Calculated properties

Cu(100) with 1.0 Cl per nm² on its terrace, etch step *CuCl + *Cl → CuCl2(g) (the Cu is an adatom, and takes Cl from the terrace), 1.01 nm² cell | r2SCAN+rVV10 (remark: not checked against measurements; the open-shell product is less sure) | net reaction energy after product desorption 3.84 eV | product desorption energy 3.79 eV
BBB_ad → B2_ad + B_ad on Al-terminated γ-TiAl (110) | rev-vdW-DF2 (remark: not checked against measurements) | reaction energy relative to isolated adsorbed species, without coadsorbate interactions 0.79 eV
the reaction SiH3SiH2* → SiH3* + SiH2* on Mo(111) | r2SCAN+rVV10//rev-vdW-DF2 (remark: not checked against measurements) | reaction energy relative to isolated adsorbed species, without coadsorbate interactions -2.25 eV
NH₂NH(ads) → NH₂N(ads) + H(ads) on TiN(100) with mixed N/Ti termination | rev-vdW-DF2 (remark: not checked against measurements) | reaction energy relative to isolated adsorbed species, without coadsorbate interactions 1.18 eV
reaction Si(CH3)(N(C(CH3)(NCH(CH3)2))(CH(CH3)2))* → iPr-amd* + SiCH3* on Co(0001), iPr-amd: N,N'-diisopropylacetamidinate | optB88-vdW//rev-vdW-DF2 (remark: not checked against measurements) | reaction energy relative to isolated adsorbed species, without coadsorbate interactions -0.16 eV
bare ruthenium(0001), reaction HfCl4 → HfCl3* + Cl* at a full inhibitor layer of diethyl sulfide (bound by Et2S → C2H5S* + C2H5*; 2.5 per nm²), less one molecule per cell,, 1.57 nm² cell | optB88-vdW//r2SCAN+rVV10 (remark: not checked against measurements) | reaction energy from the separated reactants to the adsorbed products -2.55 eV
a-Al₂O₃ (7.2 OH/nm²), reaction HCOOH → O2CH* + H* (by O-H scission), 1.11 nm² cell | optB88-vdW//r2SCAN+rVV10 (remark: not checked against measurements; one patch of a glass that a learned potential made; the slab has a lower form) | ΔE, separated reactants → adsorbed products, annealed surface -1.46 eV
α-cristobalite SiO₂(101) at a coverage of 4.9 Cl nm⁻², reaction SiMe3(NMe2) → SiMe3* + NMe2* (opening one of the surface's Si-O bonds; SiMe3(NMe2) = (dimethylamino)trimethylsilane), 1.63 nm² cell | ωB97M-V//r2SCAN+rVV10 (remark: not checked against measurements) | reaction energy from the separated reactants to the adsorbed products 1.77 eV
the reaction CH2CO* → CH2* + CO* on Rh(211) | rev-vdW-DF2 (remark: not checked against measurements) | reaction energy relative to isolated adsorbed species, without coadsorbate interactions -0.66 eV
bond scission of adsorbed Al(CH₃)₂ClF that gives Al(CH₃)ClF* and CH₃* on the Al-terminated (100) surface of RuAl | rev-vdW-DF2 (remark: this method puts whole depositions too far uphill) | reaction energy relative to isolated adsorbed species, without coadsorbate interactions -0.11 eV
clean In₂O₃(111) surface of the bixbyite phase, ligand transfer O* + SOCl2 → O-SOCl* + Cl*, which hands Cl to a top In atom (originally bonded to 5 O), 1.78 nm² cell | HSE06-D3(BJ)//r2SCAN+rVV10 (remark: not checked against measurements; the ligand ends on another atom) | reaction energy ΔE_r from the isolated reactants to the product -2.71 eV | energy of reaction at the most stable site found, referenced to the separated reactants -3.00 eV
reaction 2 NH2* → NH3* + NH* on Mo/N-terminated β-Mo2N(001) | RPBE//rev-vdW-DF2 (remark: not checked against measurements; the program warned about an electronic state) | reaction energy relative to isolated adsorbed species, without coadsorbate interactions -0.04 eV
bare Si(001)-2×1 surface, reaction GeH4(g) → GeH3* + H* (dissociative adsorption; GeH3 goes to the Ge atom and H to the Si atom) at neighbouring atoms of two dimers in one row (bare Si and bare Ge), 2.36 nm² cell | rev-vdW-DF2//r2SCAN+rVV10 (remark: not checked against measurements; a state with two lone dangling bonds may have a lower, spin-polarized form) | overall reaction energy, from the separated reactants to the product -1.49 eV
chlorinated m-HfO₂(-111) (2.3 terminal Cl/nm², 6.9 bridging Cl/nm²), reaction Cl* + MoOCl4 → MoOCl5* (bound by one of its O in the place of that Cl), 1.31 nm² cell | ωB97M-V//r2SCAN+rVV10 (remark: not checked against measurements; includes the strain of a crowded layer) | reaction energy from the separated reactants to the adsorbed products 0.27 eV
the reaction RhCl(PF3)2* + AlI2* → Rh(PF3)2* + AlClI2* on Al/Rh-terminated RhAl(110) | optB88-vdW//rev-vdW-DF2 (remark: this method puts whole depositions too far uphill; a pose with a barely broken bond is lower) | reaction energy relative to isolated adsorbed species, without coadsorbate interactions -0.93 eV
bare tungsten(110), reaction HfCl4 → HfCl3* + Cl* at a full inhibitor layer of N,N-dimethylaniline (bound by PhNMe2 → C8H10N* + ½ H2; 2.0 per nm²), less one molecule per cell,, 1.48 nm² cell | r2SCAN+rVV10 (remark: not checked against measurements) | reaction energy from the separated reactants to the adsorbed products -3.27 eV
reaction Ti(CH3NCH2)(N(CH3)2)* → Ti(N(CH3)2)* + CH3NCH2* on Si-terminated C49-TiSi2(021) (axes a < c < b) | rev-vdW-DF2 (remark: this method puts whole depositions too far uphill) | reaction energy relative to isolated adsorbed species, without coadsorbate interactions 0.08 eV
hexagonal wurtzite ZnO(0001) surface hydroxylated with 5.6 bridge-bonded OH per nm², reaction O-H* + WF6 → O-WF5* + HF (first ligand exchange), 1.08 nm² cell | HSE06-D3(BJ)//r2SCAN+rVV10 (remark: not checked against measurements; the polar slab has an unscreened field) | E(separated products) − E(separated reactants) -1.86 eV | best-site reaction energy including product desorption, from separated reactants to separated products (best of the sites found) -2.03 eV | E_rxn with the gaseous product still adsorbed, relative to the separated reactants -2.56 eV | desorption energy of the gaseous product 0.70 eV
the reaction CH3O* → HCHO* + H* on Al/Sc-terminated Al3Sc(111) | rev-vdW-DF2 (remark: not checked against measurements) | reaction energy relative to isolated adsorbed species, without coadsorbate interactions 0.29 eV
amorphous CaMgSi₂O₆ network, reaction Mg-O + H2O → Mg-OH + H-O of one molecule with one Mg-O bond, at one 2.01 Å bond picked as typical, with the attacked Mg bonded to 6 O, and the leaving O to 1 Si, 2 Mg and 1 Ca at angles of 100°, 110° and 126° to the bond | rev-vdW-DF2 on r2SCAN+rVV10 geometries (remark: the same calculation in r2SCAN+rVV10 missed its lab check on reaction energies; a learned potential made the glass; other bonds change too; the search is unsure in glasses with a metal; the attacked bond doesn't fully break) | E(product) − E(empty glass) − E(free molecule) 1.06 eV
reaction SiOH* → OH* + Si* on Ru/Si-terminated CsCl-type RuSi(110) | RPBE//rev-vdW-DF2 (remark: not checked against measurements) | reaction energy relative to isolated adsorbed species, without coadsorbate interactions 1.14 eV
amorphous SrTiO3, reaction Sr-O + H2O → Sr-OH + H-O of one molecule with one Sr-O bond, mean over 3 typical bonds | r2SCAN on r2SCAN+rVV10 geometries (remark: the same calculation in r2SCAN+rVV10 missed its lab check on reaction energies; a learned potential made the glass; the search is unsure in glasses with a metal; at some sites the attacked bond doesn't fully break) | E(product) − E(empty glass) − E(free molecule) 0.06 eV
the reaction SiH3N(C(CH3)(NCH3))(CH3)* → SiH2N(C(CH3)(NCH3))(CH3)* + H* on Ni-terminated δ-Ni2Si(100) (axes b < a < c) | r2SCAN+rVV10//rev-vdW-DF2 (remark: not checked against measurements) | reaction energy relative to isolated adsorbed species, without coadsorbate interactions -0.46 eV
H-covered Si(001)-(2×1) having one P atom as the nearest non-bonded neighbour of the reaction site among equivalent top-layer sites, reaction H* + H* → H2(g) (recombinative desorption) at the two atoms of one dimer (Si-H and Si-H), no H on P, 2.36 nm² cell | rev-vdW-DF2//r2SCAN+rVV10 (remark: not checked against measurements) | energy of reaction to the separated products 1.95 eV | reaction energy to the adsorbed products, before desorption 1.89 eV | desorption energy of the gaseous product 0.06 eV
the reaction Ni(CH2CCH2)(Cp)* → Ni(Cp)* + CH2CCH2* on Si-terminated NiSi2(111) | r2SCAN+rVV10//rev-vdW-DF2 (remark: this method puts whole depositions too far uphill) | reaction energy relative to isolated adsorbed species, without coadsorbate interactions -0.72 eV
splitting of chemisorbed Al(C₂H₅)Cl₂ into adsorbed Al(C₂H₅)Cl and a chlorine adatom on Al-terminated Al₃Ti(110) | r2SCAN+rVV10//rev-vdW-DF2 (remark: this method puts whole depositions too far uphill) | reaction energy relative to isolated adsorbed species, without coadsorbate interactions 0.23 eV
surface reaction CHCHCHCCH(a) → CHCHCHC(a) + CH(a) on NiSi(010) terminated by both Ni and Si atoms (cell with b < a < c) | optB88-vdW//rev-vdW-DF2 (remark: not checked against measurements; the surface itself rearranges) | reaction energy relative to isolated adsorbed species, without coadsorbate interactions -0.45 eV
the reaction TaBr* + H* → Ta* + HBr* on Al-terminated Al3Ta(110) | rev-vdW-DF2 (remark: this method puts whole depositions too far uphill) | reaction energy relative to isolated adsorbed species, without coadsorbate interactions 2.07 eV
splitting of chemisorbed CH₂NH₂ into adsorbed CH₂NH and a hydrogen adatom on Si-terminated Mo₃Si(110) | rev-vdW-DF2 (remark: not checked against measurements) | reaction energy relative to isolated adsorbed species, without coadsorbate interactions 0.37 eV
amorphous Si3N4 with 4.3 NH2 and 4.3 NH per nm², reaction N-H* + MoOF4 → N-MoOF3* + HF, 1.16 nm² cell | r2SCAN+rVV10 (remark: not checked against measurements; its edge-sharing tetrahedra may be unusually reactive; one patch of a glass that a learned potential made; the slab has a lower form) | reaction energy from the separated reactants to the adsorbed products -0.92 eV | E(separated products) − E(separated reactants) -0.35 eV | reaction energy from the separated reactants to the separated products, with the surface annealed -0.56 eV | desorption energy of the gaseous by-product 0.57 eV
hydroxylated monoclinic ZrO₂(-111) with 4.5 bridging OH nm⁻², reaction O-H* + HfCl4 → O-HfCl3* + HCl at a full inhibitor layer of butanal (bound by butanal + H* → C4H9O*; 3.0 per nm²), 1.33 nm² cell | r2SCAN+rVV10 (remark: not checked against measurements; other bonds change too) | E(separated products) − E(separated reactants) -2.07 eV
Si₂₈B₂₄N₅₄C₈H₁₀ model of amorphous SiBCN with 8 at.% hydrogen, reaction B-N + H2 → B-H + H-N of one molecule with one B-N bond, at one 1.55 Å bond picked for a low transition state, with the attacked B bonded to 3 N, and the leaving N to 2 B and 1 Si at angles of 105° and 118° to the bond | r2SCAN on r2SCAN+rVV10 geometries (remark: the same calculation in r2SCAN+rVV10 missed its lab check on reaction energies; the glass is a bond-switching model; this glass's gap and easiest reactions may be those of defects) | E(product) − E(empty glass) − E(free molecule) -1.11 eV